Computed values

compound & space group & method & bulk resistivity times mean free path along the axis where the product is largest [×10⁻¹⁶ Ω m²] \\
\hline
Hf8In & I4/mmm & r2SCAN & 19.3 \\